First-principles data

## ThTe (110)/InGaZnO₄ (112̄0) interface
r2SCAN+rVV10 results
shortest distance across: 1.98 Å
interface dipole: -1.34 eV

## β-MoTe₂ (001)/BP (110) stack
r2SCAN+rVV10 with HSE06 band edges results
remark: this method failed a lab check: a barrier's change between two metals on one substrate
electron barrier: 0.95 eV
hole barrier: 1.00 eV

## CaCrO₄ (110)/SrHBr (001) interface
r2SCAN+rVV10 results
work of separation: 0.32 J/m²
shortest distance across: 2.72 Å
interface dipole: -0.29 eV

## Rh (001)/scheelite-type CaWO₄ (112) interface
r2SCAN+rVV10 results
remark: this method failed a lab check: a work of adhesion's change between two substrates
work of separation: 1.01 J/m²
work of adhesion (at most twice the metal's surface energy): 1.01 J/m²
contact angle: 132 degrees

## Cu₃Al (100)/ZnCO₃ (101̄4) stack
r2SCAN+rVV10 with HSE06 band edges results
remark: this method failed a lab check: a barrier's change between two metals on one substrate
electron barrier: 2.56 eV
hole barrier: 3.28 eV

## P-6m2 MoP(10-10) on Pa-3 MgSe2(100)
r2SCAN+rVV10 results
remark: this method failed a lab check: work of separation
work of separation: 0.67 J/m²

## largely disordered Ni₃Sr–a-Al₂O₃ interface, with 7 interfacial O atoms per nm²
r²SCAN results
remark: a learned potential made the glass; this method failed its lab check
effective work function: 3.744 eV

## ScPt₃ deposited on ZnTe (001)
r²SCAN results
interface energy: 0.93 J/m²